{"compound": "HgZn2CdSSe3", "space_group": "Cm", "system": "+1.5% isotropic strain within the (001) plane", "method": "HSE06", "distance from Zn to its farthest first-shell neighbor [Å]": 2.497, "relative change in the (001) interplanar spacing [%]": -1.629}
{"compound": "Ta2HfMoP4", "space_group": "P3m1", "system": "on the lattice of Ta2NbMoP4", "method": "LDA", "calculated VBM–CBM gap [eV]": 0.00}
{"compound": "Ti2HfZn", "space_group": "I4/mmm", "method": "r2SCAN", "basal-plane ρe-ph at 300 K [μΩ-cm]": 68.22, "ρc (phonon-limited, 300 K) [μΩ-cm]": 70.82, "λep": 0.442, "electronic mean free path ℓ at 300 K [nm]": 3.409}
{"compound": "Ag2ZnSiS2Te2", "space_group": "Fmm2", "method": "MACE-MPA-0 (machine-learned potential)", "K0 [GPa]": 45}